First-principles data

r2SCAN+rVV10 gives the reaction Hf(NEtMe)4 → Hf(NEtMe)3* + NEtMe* (dissociative adsorption) on bare monoclinic ZrO2(-111) (1.33 nm² cell) (remark: crowded by its periodic images) a Bader charge of the reacting Zr atom at the transition state of 2.62 e, a Bader charge of the reacting O atom at the transition state of -1.33 e, a Bader charge of the reacting Hf atom at the transition state of 2.50 e and a Bader charge of the reacting N atom at the transition state of -1.23 e.
r2SCAN+rVV10 predicts that the ligand transfer F* + AlH(CH3)2 → H* + AlF(CH3)2, which hands H to a top Zr atom (originally bonded to 6 F) on (100) surface of β-ZrF4 (simulation cell with a 1.54 nm² cross-section parallel to the surface) has a Bader charge of the reacting Zr atom at the transition state of 2.76 e, a Bader charge of the reacting F atom at the transition state of -0.85 e, a Bader charge of the reacting Al atom at the transition state of 2.40 e and a Bader charge of the reacting H atom at the transition state of -0.53 e.